DFT results

[GGA-PBEsol] CaAu2In2 (I4/mmm), (100) surface, 8.6 Å film: surface energy = 0.78 J/m²